DFT results

Q: What does DD-RSH-CAM+SOC give for Ba₂ZrGeO₆ in Fm3̄m (lattice fixed to that of Ba₂ZrSnO₆)?
A: The calculated band gap is 5.78 eV.

Q: What does PBEsol give for Ta2WCN2 in Pm (on the lattice of Ta2NbCN2)?
A: The D(E) averaged from about 0.2 eV below to about 0.2 eV above E_F is 0.153 states/eV per atom, the Drude ħω_p (rms average over x, y and z) is 3.232 eV and the mean ρ_0 × λ over crystal directions is 29.59 10⁻¹⁶ Ω m².

Q: What does EAM (force field) give for Au₂Ag₃ in Immm?
A: The bulk modulus B_0 is 126 GPa.

Task: estimate the r²SCAN-L result for CuAuIn₂ in P4/mmm (10 GPa) (remark: doubtful).
Answer: average Fermi velocity 10.08 10⁵ m/s